Calculated properties

DFT (r2SCAN) predicts that C bound to the B vacancy in TaB$_{2}$ (P6/mmm, no. 191) (C with 3 B neighbors, incl. vacancy formation, μ_C from diamond, μ_B from pure B) (remark: not checked against measurements; the real crystal is probably full of vacancies, unlike this ideal one) has an energy of solution ΔE$_{sol}$ (ZPE not included) of 2.80 eV.
DFT (PBEsol) gives W/W(2 ML)/Ta(110) (single adatom, pseudomorphic film) (remark: not checked against measurements; the added element's arrangement is assumed) a hopping barrier along the easiest diffusion direction of 1.023 eV.
r2SCAN on r2SCAN+rVV10 geometries gives a C atom (in C2H6Al; bonded to 3 H and Al, and to Mo of the surface) of the adsorbed product of the step AlHMe2 → AlMe2* + H* on bare (110)-oriented molybdenum surface (surface concentration Γ = 0.89 nm⁻²) (remark: the product may have lower forms) a ground-state QTAIM charge of C of -0.80 e, a Bader charge on core-ionised C, counting the hole's positive charge of -1.40 e and a number of electrons gained by the adsorbate on core-hole formation from Bader analysis, which overestimates the charge transfer of 0.65.
DFT (r2SCAN) predicts that Sb substituting for As at the As-core Lomer edge dislocation in GaAs (F$\bar{4}$3m, no. 216) (Burgers vector 1/2⟨110⟩, line along ⟨110⟩, glide plane (001), core structure: 5/7 ring, one defect per 16.0 Å of line) (remark: the crystal between the cell's cores is strongly sheared) has a distance between antimony and its closest atom in the bulk, charge 0 of 2.59 angstrom, a Löwdin atomic charge on Sb in the bulk (q = 0) of 0.22 e and a relaxation volume in the bulk, charge state 0 of 11.3 Å³.
optB88-vdW//rev-vdW-DF2 gives the reaction Si3H8* → SiH3SiH2* + SiH3* on Ni/Si-terminated NiSi(111) precovered with 1.9 acac per nm² (1.54 nm² cell, acac: acetylacetonate) (remark: not checked against measurements; an adsorbed state may be short-lived) a ΔE$_{r}$ (each adsorbed species calculated separately) of -1.11 eV.
r2SCAN on HSE06 geometries gives iridium at the silicon position (Ir$_{Si}$) in 4H-SiC (P6$_{3}$mc, no. 186) (4H polytype, charge 0, spin 1/2, on the hexagonal site of Si, about Cs symmetry, nucleus: Si with 4 C at 1.88 to 1.89 Å, 3.11 Å from the atom with the most spin) an atomic spin population (Voronoi partitioning) of 0.025 electrons.
DD-PBE0 on HSE06 geometries predicts that Zn on Ga's site next to a vacancy of O in InGaZnO4 (P2/m) (Ga and Zn ordered in rows, charge 0, spin 1/2, on the O site with 2 Ga and 2 Zn at a mean 1.99 Å, about Cs symmetry, nucleus: In with 6 O at 2.15 to 2.21 Å, 3.57 Å from the atom with the most spin, mean of 2 alike) (remark: this charge is never the stable one; the isotropic part lacks core polarization) has a Fermi contact hyperfine parameter a of ¹¹⁵In of 58.5 MHz and a b(¹¹⁵In) (A∥ = a + 2b) of 1.02 MHz.
HSE06 on r2SCAN+rVV10 geometries predicts that Mg in place of Hf at the 180° domain wall on (010) in polar orthorhombic (Pca21) HfO2 (with the tetragonal pattern kept and the polar layers in register, charge -2, defect at (0, 0, 0) of the non-polar parent's cell, one defect per 53 Å² of wall, wall moving with oxygen staying in its cation tetrahedron) (remark: not checked against measurements) has a barrier to domain-wall motion in the defect-free reference, same wall area of 0.254 eV.